Computed values

Task: estimate the PBEsol ΔSCF on r2SCAN+rVV10 geometries result for a surface Ru atom (bonded to 9 Ru, and to Cl of the adsorbate; 1.2 Å below the adsorbate-free surface's top heavy atom; one of 2 alike) beside reacted SOCl2 (split into OS (on Ru) and 2 × Cl (on Ru)) on Ru(0001)-(2×2) with 0.25 ML of O in hcp sites (surface concentration Γ = 0.99 nm⁻²) (remark: other products may be lower).
Answer: Ru 3d5/2 BE (vs. E_F, one-point calibration to experiment) 279.67 eV and XPS chemical shift of Ru 3d5/2 from the substrate component -0.32 eV